{"compound": "bcc W", "measured": "bulk modulus 323.2 GPa (bcc)", "method": "LDA", "bulk modulus [GPa]": 337}
{"compound": "GePb₄Sn", "space_group": "P3m1", "method": "LAK", "formation energy [eV per atom]": 0.1}
{"compound": "HfO₄Ti", "space_group": "F4̄3m", "system": "+0.5% biaxial strain in the (001) plane", "method": "PBEsol+D3(BJ)+SOC", "energy relative to the unstrained cell [meV/atom]": 0.240, "mean in-plane stress, positive in tension [GPa]": 0.279}
{"compound": "Al₂Ni₅Pt", "space_group": "R3̄m", "method": "TPSS", "remark": "doubtful: it includes the strain energy of another functional's geometry", "formation energy [eV per atom]": -0.4}
{"compound": "Al₂AsCTl", "space_group": "P4mm", "system": "+3% biaxial strain in the (001) plane, other dimensions held", "method": "revTPSS", "energy relative to the unstrained cell [meV/atom]": 16.83, "mean in-plane stress, positive in tension [GPa]": 4.165}
{"compound": "S₄Se₂W₃", "system": "freestanding sheet, +2.4% biaxial strain in its plane", "method": "r²SCAN", "electron effective mass [electron masses]": 0.28}
{"compound": "Mg₂SSe", "space_group": "R3m", "method": "PW91", "elastic Debye temperature [K]": 294.5}
{"compound": "CdGaInS₄", "space_group": "P222", "method": "GGA-PBEsol", "lowest optical phonon at the zone centre (negative if imaginary) [cm⁻¹]": 56.73, "mean electronic relative permittivity": 6.147, "long-wavelength refractive index (mean over directions)": 2.479}